Simulation summary

| Compound | System | Method | Remark | Result |
|---|---|---|---|---|
| gaseous MoMe(CO) | name: carbonyl(methyl)molybdenum | PBE0-D3(BJ)//ωB97X-D3(BJ) | not checked against measurements; an electronic state is unsure | EA (vertical) 0.66 eV |
| gaseous Mo(MeCp) | name: (methylcyclopentadienyl)molybdenum | CCSD(T)//ωB97X-D3(BJ) | not checked against measurements | EA (vertical) 0.93 eV; adiabatic electron affinity 1.09 eV; anion vertical electron detachment energy (VEDE) 1.23 eV |
| gaseous Sn(O2CH) | name: (formato)tin | ωB97M-V//ωB97X-D3(BJ) | not checked against measurements; spin-contaminated | EA (vertical) 0.50 eV |
| gaseous Si(O)H2 | name: dihydridooxosilicon | B2GP-PLYP-D3(BJ)//ωB97X-D3(BJ) | not checked against measurements | EA (vertical) 0.23 eV; adiabatic electron affinity 0.73 eV; anion vertical electron detachment energy (VEDE) 1.50 eV |
| gaseous ReI | name: rhenium monoiodide | CCSD(T)//ωB97X-D3(BJ) | not checked against measurements; a ground state's spin is unsure; probably a little low, as the bonds to iodine come out too short | EA (vertical) 1.89 eV |
| gaseous Mo(CO)5(PF3) | name: pentacarbonyl(trifluorophosphine)molybdenum | ωB97M-V//ωB97X-D3(BJ) | not checked against measurements | EA (vertical) 0.02 eV; adiabatic electron affinity 0.49 eV; anion vertical electron detachment energy (VEDE) 1.67 eV |
| gaseous BiF5 | name: bismuth pentafluoride | ωB97M-V//ωB97X-D3(BJ) | not checked against measurements; unsure, as CCSD(T) disagrees | EA (vertical) 3.79 eV; adiabatic electron affinity 4.72 eV; anion vertical electron detachment energy (VEDE) 5.49 eV |
| gaseous Ta(NMe2) | name: (dimethylamido)tantalum | CCSD(T)//ωB97X-D3(BJ) | not checked against measurements | EA (vertical) 0.18 eV; adiabatic electron affinity 0.26 eV; anion vertical electron detachment energy (VEDE) 0.32 eV |
| gaseous FeI(CO)2 | name: dicarbonyliodoiron | PBE0-D3(BJ)//ωB97X-D3(BJ) | not checked against measurements; probably a little low, as the bonds to iodine come out too short | EA (vertical) 1.67 eV; anion vertical electron detachment energy (VEDE) 2.61 eV |
| gaseous RuH(CO) | name: carbonylhydridoruthenium | ωB97M-V//ωB97X-D3(BJ) | not checked against measurements; spin-contaminated | EA (vertical) 0.65 eV |
| gaseous CFBr2I | name: dibromofluoroiodomethane | ωB97M-V//ωB97X-D3(BJ) | not checked against measurements | EA (vertical) 0.66 eV; adiabatic electron affinity 1.68 eV; anion vertical electron detachment energy (VEDE) 2.79 eV |
| gaseous PtMe | name: methylplatinum | r2SCAN-D4//ωB97X-D3(BJ) | not checked against measurements; includes a large, rough spin-orbit shift | EA (vertical) 1.58 eV; adiabatic electron affinity 1.62 eV; anion vertical electron detachment energy (VEDE) 1.60 eV |